CaMn4Ge6 [I-42m] | DFT-r2SCAN | ΔH_f -0.08 eV atom⁻¹
monoclinic KLiSnS2 [#12] | r2SCAN+rVV10 | ΔH_f -1.09 eV atom⁻¹